DFT results

Crystal, Space group, Case, Method, Remark, "Effective defect formation energy E_f,eff from the local Arrhenius slope of concentration at 300 °C, stoichiometric compound [eV]", Apparent activation energy of defect formation at 300 °C for a 0.2 at.% Si excess [eV], Apparent activation energy of defect formation at 300 °C for a 0.2 at.% W excess [eV]
WSi2, I4/mmm, W vacancy, r2SCAN + dilute-defect thermodynamics, this method missed its lab check on diffusion in compounds; may not be converged with the cell's size, 2.01, 0.00, 5.50